| Compound | Space group | Theory | Remark | Electronic DOS in a window of about ±0.4 eV centered on the Fermi energy [states/eV per atom] | Maximum atom-resolved spin moment [μB] | Mixing energy relative to TiAu and HfAu in the Pmma structure [meV/atom] |
|---|---|---|---|---|---|---|
| Au4Hf3Ti | Fmm2, no. 42 | PBEsol | doubtful: two programs disagree under PBEsol | 0.829 | 1.114 | -7.042 |